We ran r2SCAN on the (2-1-13) surface of Ta6C3N (space group R3) and found that its E_surf is 2.8 J/m2.

We ran r2SCAN on the (100) surface of Ir2Tb2Si (space group C2/c) and found that its E_surf is 1.5 J/m2.

When Lu31SbO32(O2)16 (space group Cm) is calculated with r2SCAN, the heat of formation is -3.1 eV atom⁻¹.

We ran r2SCAN on BiHgTi6 (space group Pm-3) and found that its B_0 is 108 GPa.

When the (010) surface of Ba8IrO2 (space group C2/m) is calculated with r2SCAN+rVV10, the E_vac − E_F is 2.3 eV.

When Sr2AgCd (space group Amm2) is calculated with r2SCAN+rVV10, the volume is 33 Å3/atom.

When AgCuCdSiTe4 (space group I-4) is calculated with HSE06, the calculated band-gap energy is 1.2 eV.

When Bi4Cd3Ba2 (space group Cmce) is calculated with r2SCAN+rVV10, the ρ is 8.49 g cm⁻³, the decomposition energy (negative if stable) is -1 meV/atom, the crystal binding energy relative to isolated atoms is 2.67 eV atom⁻¹ and the DOS at E_F is 0.32 per eV per atom.

We ran G₀W₀@r2SCAN (with r2SCAN's spin-orbit coupling added) on TaScO4 (space group I4_1md) and found that its minimum vertical band gap from one-shot GW with spin-orbit coupling is 5.42 eV and its calculated G0W0+SOC direct–fundamental gap difference is 0.26 eV.

We ran r2SCAN+rVV10 on the (221) surface of NbBe (space group Pm-3m) and found that its E_vac − E_F is 4.0 eV.

When the (010) surface of Al2Pd13 (space group C2/m) is calculated with r2SCAN, the E_surf is 1.7 J/m2.

When Bi2Ba5O2 (space group Pnma) is calculated with r2SCAN, the shear modulus μ is 15 GPa and the elastic modulus (E) is 39 GPa.

When Sc3SiTe2 (space group C2/m) is calculated with r2SCAN, the ρ is 4.84 g cm⁻³, the decomposition energy (negative if stable) is 3 meV/atom, the crystal binding energy relative to isolated atoms is 4.75 eV atom⁻¹ and the DOS at E_F is 0.43 per eV per atom.

We ran HSE06 on HfLi2TeO6 (space group R3) and found that its net spin moment is 0.0 μ_B/atom.

When the (100) surface of HgLiAsO4 (space group I-4) is calculated with r2SCAN, the ionization potential (IP) is 7.8 eV.

We ran r2SCAN on the (100) surface of La3AgN (space group Pnma) and found that its E_surf is 0.8 J/m2.

We ran r2SCAN+rVV10 on InSc (space group P4/mmm) and found that its B_0 is 75 GPa.

We ran r2SCAN+rVV10 on Fe7Ge3 (space group C2/m) and found that its calculated band-gap energy is 0.0 eV.

We ran r2SCAN+rVV10 on the (010) surface of ZnC4N2H14Cl4 (space group P2_1/c) (remark: the crystal distorts in a learned potential) and found that its depth of the conduction band minimum below the vacuum level in semilocal DFT is 2.61 eV and its E_vac − E_VBM (semilocal DFT) is 7.09 eV.

When CaGeI4 (space group C2/m) is calculated with HSE06+D3, the calculated E_g^dir is 3.09 eV, the bandgap calculated with spin–orbit coupling (SOC) is 2.83 eV, the ρ is 4.77 g cm⁻³ and the decomposition energy (negative if stable) is 7 meV/atom.

When monazite-type YPO4 is calculated with r2SCAN, the heat of formation is -3.3 eV atom⁻¹.

We ran r2SCAN on CaMg2Pt3 (space group P6/mmm) and found that its net spin moment is 0.0 μ_B/atom.

We ran HSE06 on Ru8Al7PdO32 (space group P-1) and found that its calculated band-gap energy is 0.1 eV.

We ran HSE06 on orthorhombic Mo3Al2O12 and found that its volume is 15 Å3/atom.